{"compound": "Si0.5Ge0.5 (100) with each dimer carrying OH on its Si atom and H on its Ge atom, alternating from one side of the row to the other", "system": "reaction O-H* + WF6 → O-WF5* + HF (first ligand exchange), 1.22 nm² cell", "method": "transition-state theory on r2SCAN+rVV10", "remark": "this method missed its lab check on barriers; one random arrangement of the alloy", "log10 of the rate of crossing the barrier in s⁻¹ (from the gas at 1 Torr, per free site, 100 °C)": 0.6, "log10 of the rate of crossing the barrier in s⁻¹ (from the gas at 1 Torr, per free site, 200 °C)": 0.5, "log10 of the rate of crossing the barrier in s⁻¹ (from the gas at 1 Torr, per free site, 300 °C)": 0.6, "log10 of the rate of crossing the barrier in s⁻¹ (from the gas at 1 Torr, per free site, 400 °C)": 0.6, "log10 of the rate constant of crossing the barrier in s⁻¹ (from the adsorbed state, 100 °C)": 5.9, "log10 of the rate constant of crossing the barrier in s⁻¹ (from the adsorbed state, 200 °C)": 7.4}
{"compound": "alpha-Al2O3", "space_group": "No. 167", "system": "Cl_O-Mg_Al associate, charge +1, spin 1/2, about C1 symmetry, nucleus: Al with 5 O at 1.77 to 2.02 Å and 1 Cl at 2.26 Å, 2.02 Å from the atom with the most spin", "method": "HSE06", "remark": "this charge is never the stable one", "net spin on the atom (in its Voronoi cell) [electrons]": -0.005, "net s spin on the atom (in its PAW sphere) [electrons]": -0.001, "net p spin on the atom (in its PAW sphere) [electrons]": -0.002, "net d spin on the atom (in its PAW sphere) [electrons]": -0.001}